Calculated properties

According to LAK, ordered Sc0.75In0.25N (Pm-3m) has an energy of mixing from ScN and InN in the Fm-3m structure of 46.24 meV/atom.